DFT results

Ta5NbRh2 (P-4m2) by r²SCAN -> average partial charge on tantalum by Bader partitioning 0.60 e, average partial charge on niobium by Bader partitioning 0.67 e, average partial charge on rhodium by Bader partitioning -1.82 e
monoclinic Cl<sub>6</sub>Rb<sub>2</sub>TlV (P2<sub>1</sub>/m) by r2SCAN+U+rVV10 -> magnitude of the V spin magnetic moment with spin-orbit coupling 1.75 Bohr magnetons
orthorhombic As<sub>2</sub>CoMg<sub>2</sub>Rh (Ibam) by r²SCAN -> log-log slope of magnetic moment versus volume 1.52, bulk modulus of elasticity 100 GPa
cubic ordered Ta<sub>0.75</sub>Nb<sub>0.25</sub> (Fm-3m) by r²SCAN -> shear modulus μ 58.0 GPa, Young's modulus (Y) 158 GPa, Poisson's ratio 0.37, mass density 14.6 g/cm³, bulk modulus of elasticity 196 GPa, Ranganathan–Ostoja-Starzewski anisotropy index 0.02